r²SCAN with HSE06 band edges gives Tm on Sr's site in SrCrO4 (space group I41/a) (in the growth that favours it most) (remark: further charges may be stable) a defect formation enthalpy with the Fermi energy at midgap of -0.11 eV.

HSE predicts that Ga on Al's site next to interstitial Cu in alpha-Al2O3 (space group R-3c) (remark: the host may rearrange around Ga_Al–Cu_i(-1)) has a total magnetisation (charge state -1) of 0 μ_B.

HSE predicts that Sr2Al6O11 (001) (space group Pnnm) (terminated by 2 O (out of AlO4) over Al2O2, from the bulk band edges) has an IP of 7.66 eV.

r²SCAN gives the (110) surface of Y3Cu2 (space group Cmmm) (ending in Y over Cu) a work function φ of 3.20 eV.